DFT results

Formula & Symmetry & Functional & Shortest Co–Br bond length [Å] & Shortest Rb–Br bond length [Å] & Shortest Cs–Br bond length [Å] \\
\hline
CsRbCo2Br8 & P-1 & r²SCAN+U+rVV10 & 2.31 & 3.42 & 3.64 \\